formula  case  method  remark  distance between the attacked Nb and the leaving O [Å]  internuclear distance r between the attacked niobium and the chlorine of the attacking molecule [Å]  distance of the transferred hydrogen atom from the molecule's chlorine atom [Å]  r(leaving O···transferred H) [Å]
glassy Nb2O5  reaction Nb-O + HCl → Nb-Cl + H-O of one molecule with one Nb-O bond, at a single Nb–O bond (length 1.87 Å) picked for a low-lying product, the Nb attacked having 5 O bonded and the O leaving having 2 Nb, angled 111° to the bond, product structure  r2SCAN+rVV10  a learned potential made the glass; other bonds change too; the molecule splits at another bond first; the attacked bond doesn't fully break  2.06  2.48  4.02  0.98